At the transition-state theory on r2SCAN+rVV10 level, tetrakis(dimethylamido)hafnium adsorbed on a full inhibitor layer of methoxytrimethylsilane (bound by SiMe3(OMe) → SiC4H11O* + ½ H2; 2.7 per nm²), less one molecule per cell, on bare W(110) slab (1.48 nm² of surface per supercell) (remark: not checked against measurements; with estimated vibrations) shows an Arrhenius activation energy of molecular desorption at 250 °C of 1.00 eV, a lg(A/s⁻¹) for desorption of the undissociated molecule, T = 250 °C of 19.1, a base-10 logarithm of the rate constant for desorption of the intact molecule in s⁻¹ at 150 °C of 7.2, a base-10 logarithm of the rate constant for desorption of the intact molecule in s⁻¹ at 250 °C of 9.5 and a base-10 logarithm of the rate constant for desorption of the intact molecule in s⁻¹ at 350 °C of 11.0.

According to transition-state theory on r2SCAN+rVV10, MoO2Cl2 adsorbed on a full inhibitor layer of diethyl sulfide (bound by Et2S → C2H5S* + C2H5*; 2.2 per nm²), less one molecule per cell, on clean TiN(100) surface (1.78 nm² of surface per supercell) (remark: not checked against measurements; with estimated vibrations) has an Arrhenius activation energy of molecular desorption at 400 °C of 4.46 eV, a lg(A/s⁻¹) for desorption of the undissociated molecule, T = 400 °C of 19.1, a base-10 logarithm of the rate constant for desorption of the intact molecule in s⁻¹ at 250 °C of -23.9, a base-10 logarithm of the rate constant for desorption of the intact molecule in s⁻¹ at 400 °C of -14.3 and a base-10 logarithm of the rate constant for desorption of the intact molecule in s⁻¹ at 550 °C of -8.2.

At the transition-state theory on r2SCAN+rVV10 level, RuO4 adsorbed on a full inhibitor layer of butyltrihydroxysilane (bound by Si(nBu)(OH)3 + NH2* → SiC4H11O3* + NH3; 3.4 per nm²), less one molecule per cell, on amorphous Si3N4 with 4.3 NH2 and 4.3 NH per nm² (1.16 nm² cell) (remark: not checked against measurements; one patch of a glass that a learned potential made; the reference layer relaxed to a lower form; the slab has a lower form; with estimated vibrations) shows an Arrhenius activation energy of molecular desorption at 250 °C of 0.72 eV, a lg(A/s⁻¹) for desorption of the undissociated molecule, T = 250 °C of 15.4, a base-10 logarithm of the rate constant for desorption of the intact molecule in s⁻¹ at 150 °C of 6.8, a base-10 logarithm of the rate constant for desorption of the intact molecule in s⁻¹ at 250 °C of 8.4 and a base-10 logarithm of the rate constant for desorption of the intact molecule in s⁻¹ at 350 °C of 9.5.

At the transition-state theory on optB88-vdW//r2SCAN+rVV10 level, H2O adsorbed on a full inhibitor layer of butylamine (bound by BuNH2 + OH* → C4H10N* + H2O; 4.2 per nm²) on amorphous HfO₂ surface bearing 6.7 OH groups per nm² (1.19 nm² of surface per supercell) (remark: r2SCAN+rVV10 missed its lab check on layers' densities and losses; one patch of a glass that a learned potential made) shows an Arrhenius activation energy of molecular desorption at 250 °C of 0.74 eV, a base-10 logarithm of the rate constant for desorption of the intact molecule in s⁻¹ at 150 °C of 8.2, a base-10 logarithm of the rate constant for desorption of the intact molecule in s⁻¹ at 250 °C of 9.8, a base-10 logarithm of the rate constant for desorption of the intact molecule in s⁻¹ at 350 °C of 11.0 and a base-10 logarithm of the rate constant for desorption of the intact molecule in s⁻¹ at 450 °C of 11.8.

According to transition-state theory on ωB97M-V//r2SCAN+rVV10, MoO2Cl2 adsorbed on a full inhibitor layer of acetic acid (bound by AcOH + OH* → C2H3O2* + H2O; 3.4 per nm²), less one molecule per cell, on amorphous SiO₂ surface bearing 4.1 OH groups per nm² (1.45 nm² of surface per supercell) (remark: not checked against measurements; one patch of a glass that a learned potential made; the slab has a lower form; with estimated vibrations) has an Arrhenius activation energy of molecular desorption at 400 °C of 0.86 eV, a base-10 logarithm of the rate constant for desorption of the intact molecule in s⁻¹ at 250 °C of 9.3, a base-10 logarithm of the rate constant for desorption of the intact molecule in s⁻¹ at 400 °C of 11.2 and a base-10 logarithm of the rate constant for desorption of the intact molecule in s⁻¹ at 550 °C of 12.3.

At the transition-state theory on ωB97M-V//r2SCAN+rVV10 level, (1-ethyl-1,4-cyclohexadiene)(ethylbenzene)ruthenium adsorbed on hydroxylated monoclinic ZrO₂(1̄11) facet bearing 4.5 bridging OH groups per square nanometer (1.33 nm² of surface per supercell) (remark: not checked against measurements) shows an Arrhenius activation energy of molecular desorption at 250 °C of 1.13 eV, a base-10 logarithm of the rate constant for desorption of the intact molecule in s⁻¹ at 150 °C of 4.8, a base-10 logarithm of the rate constant for desorption of the intact molecule in s⁻¹ at 250 °C of 7.4, a base-10 logarithm of the rate constant for desorption of the intact molecule in s⁻¹ at 350 °C of 9.1 and a base-10 logarithm of the rate constant for desorption of the intact molecule in s⁻¹ at 450 °C of 10.3.

At the transition-state theory on r2SCAN+rVV10 level, tricarbonyl(trimethylenemethane)ruthenium adsorbed on a full inhibitor layer of trimethoxy(propyl)silane (bound by Si(nPr)(OMe)3 → SiC6H15O3* + ½ H2; 1.9 per nm²), less one molecule per cell, on bare Ru(0001) (1.57 nm² cell) (remark: not checked against measurements; with estimated vibrations) shows an Arrhenius activation energy of molecular desorption at 250 °C of 1.11 eV, a lg(A/s⁻¹) for desorption of the undissociated molecule, T = 250 °C of 18.2, a base-10 logarithm of the rate constant for desorption of the intact molecule in s⁻¹ at 150 °C of 5.0, a base-10 logarithm of the rate constant for desorption of the intact molecule in s⁻¹ at 250 °C of 7.5 and a base-10 logarithm of the rate constant for desorption of the intact molecule in s⁻¹ at 350 °C of 9.2.

According to transition-state theory on ωB97M-V//r2SCAN+rVV10, C6H6 adsorbed on amorphous Al₂O₃ surface bearing 7.2 OH groups per nm² (1.11 nm² of surface per supercell) (remark: not checked against measurements; includes a surface proton's move; one patch of a glass that a learned potential made; the slab has a lower form) has an Arrhenius activation energy of molecular desorption at 250 °C of 0.60 eV, a base-10 logarithm of the rate constant for desorption of the intact molecule in s⁻¹ at 150 °C of 8.0, a base-10 logarithm of the rate constant for desorption of the intact molecule in s⁻¹ at 250 °C of 9.4, a base-10 logarithm of the rate constant for desorption of the intact molecule in s⁻¹ at 350 °C of 10.3 and a base-10 logarithm of the rate constant for desorption of the intact molecule in s⁻¹ at 450 °C of 10.9.

At the transition-state theory on optB88-vdW//r2SCAN+rVV10 level, H2O adsorbed on a full inhibitor layer of acetylacetone (enol) (bound by Hacac + OH* → C5H7O2* + H2O; 3.1 per nm²) on amorphous Ta₂O₅ surface bearing 4.7 OH groups per nm² (1.27 nm² of surface per supercell) (remark: r2SCAN+rVV10 missed its lab check on layers' densities and losses; one patch of a glass that a learned potential made; the slab has a lower form) shows an Arrhenius activation energy of molecular desorption at 250 °C of 0.44 eV, a base-10 logarithm of the rate constant for desorption of the intact molecule in s⁻¹ at 150 °C of 10.1, a base-10 logarithm of the rate constant for desorption of the intact molecule in s⁻¹ at 250 °C of 11.1, a base-10 logarithm of the rate constant for desorption of the intact molecule in s⁻¹ at 350 °C of 11.8 and a base-10 logarithm of the rate constant for desorption of the intact molecule in s⁻¹ at 450 °C of 12.3.

At the transition-state theory on optB88-vdW//r2SCAN+rVV10 level, tricarbonyl(trimethylenemethane)ruthenium adsorbed on a full inhibitor layer of acetic acid (bound by AcOH → C2H3O* + O* + ½ H2; 3.9 per nm²), less one molecule per cell, on bare Mo(110) slab (1.54 nm² of surface per supercell) (remark: not checked against measurements; it binds more strongly between the inhibitors; rates may be too high at low temperature; with estimated vibrations) shows an Arrhenius activation energy of molecular desorption at 250 °C of 0.74 eV, a base-10 logarithm of the rate constant for desorption of the intact molecule in s⁻¹ at 150 °C of 11.2 and a base-10 logarithm of the rate constant for desorption of the intact molecule in s⁻¹ at 250 °C of 12.9.

At the transition-state theory on optB88-vdW//r2SCAN+rVV10 level, TiCl4 adsorbed on a full inhibitor layer of butanethiol (bound by BuSH + OH* → C4H9S* + H2O; 2.7 per nm²) on amorphous TiO₂ surface bearing 4.1 OH groups per nm² (1.46 nm² of surface per supercell) (remark: not checked against measurements; one patch of a glass that a learned potential made; with estimated vibrations) shows an Arrhenius activation energy of molecular desorption at 250 °C of 1.51 eV, a base-10 logarithm of the rate constant for desorption of the intact molecule in s⁻¹ at 150 °C of -0.9, a base-10 logarithm of the rate constant for desorption of the intact molecule in s⁻¹ at 250 °C of 2.6 and a base-10 logarithm of the rate constant for desorption of the intact molecule in s⁻¹ at 350 °C of 4.9.

At the transition-state theory on r2SCAN+rVV10 level, 1,2,4-triazole adsorbed on bare Cu(111) slab (0.88 nm² of surface per supercell) shows an Arrhenius activation energy of molecular desorption at 250 °C of 0.85 eV, a lg(A/s⁻¹) for desorption of the undissociated molecule, T = 250 °C of 16.5, a base-10 logarithm of the rate constant for desorption of the intact molecule in s⁻¹ at 150 °C of 6.3, a base-10 logarithm of the rate constant for desorption of the intact molecule in s⁻¹ at 250 °C of 8.3, a base-10 logarithm of the rate constant for desorption of the intact molecule in s⁻¹ at 350 °C of 9.6 and a base-10 logarithm of the rate constant for desorption of the intact molecule in s⁻¹ at 450 °C of 10.5.